Simulation summary

Compound, Symmetry, Case, Theory, Result
BeTe, F-43m, +1.6% biaxial strain in the (111) plane, DFT-LDA, electron effective mass 0.36 m_e
MgLu₂B₆, P6₃/mmc, -, HSE06 hybrid DFT, density of states within about 0.4 eV of the Fermi level 0.197 states/eV per atom
Pb4Cd2Te5Se, C2/m, -2% biaxial strain in the (001) plane, SevenNet-l3i5 (machine-learned potential), "energy relative to the unstrained cell 4.419 meV/atom; mean in-plane stress, positive in tension -1.114 GPa"
Ta₃WFe₂, P4/mmm, -, TM, density of states within about 0.2 eV of the Fermi level 0.776 states/eV per atom; spin polarisation near the Fermi level 32.76 %; largest spin moment on one atom 1.066 μB